- Cd5ZnS5Se (Cm): GLLB-SC calculated smallest direct gap 2.179 eV
- P2RaZn2 (#164), lattice fixed to that of RaCd2P2: r2SCAN meta-GGA calculated smallest direct gap 0.597 eV
- AuI4Tl (#12), pressure: 1 GPa: HSEsol calculated smallest direct gap 0.900 eV, median energy of the optical transitions 2.781 eV
- LN-type O3TiZn, +2.4% axial strain in the [0001] direction: HSE06 hybrid DFT calculated smallest direct gap 4.669 eV, energy relative to the unstrained cell 3.680 meV/atom, uniaxial stress, positive in tension 5.070 GPa; vs expt.: unstrained O3TiZn (R-3): band gap 3.1 eV
- GaVO4 (P1), on the lattice of GaNbO4: HSE06 hybrid DFT calculated smallest direct gap 3.000 eV
- OSe3Te (#1), +3% equibiaxial strain in (001): DFT (PBEsol) calculated smallest direct gap 1.186 eV
- BiGeI6K (#149): HSE06 hybrid DFT calculated smallest direct gap 3.066 eV
- Ba2GaO6Ta (#225): DD-RSH-CAM calculated smallest direct gap 6.523 eV
- hexagonal Ga2S3 (P61): r²SCAN0 calculated smallest direct gap 3.949 eV; vs expt.: Ga2S3 (Cc): band gap 3.2 eV
- LuN2Nb (#194): HSE06 hybrid DFT calculated smallest direct gap 0.767 eV
- K2CdSnBr6 (R3): evGW0@r²SCAN calculated smallest direct gap 3.979 eV
- CdZn5S5Se (P3m1): DFT-LDA calculated smallest direct gap 1.132 eV
- C12H12N2Te2 (#2): HSE06+D3 calculated smallest direct gap 2.266 eV
- WOCl4 (I4): HSE06 hybrid DFT calculated smallest direct gap 2.978 eV
- C13H10N4O5 (#5): HISS calculated smallest direct gap 3.431 eV
- Nb2O6Sn (#15), uniaxial strain ∥ [100]: -3.6%, transverse dimensions constant: HSE06 hybrid DFT calculated smallest direct gap 2.459 eV